First-principles data

NaMg5 (#189) was studied in r2SCAN (remark: doubtful), where its energy of mixing from Na and Mg in the P63/mmc structure equals 65.74 meV/atom.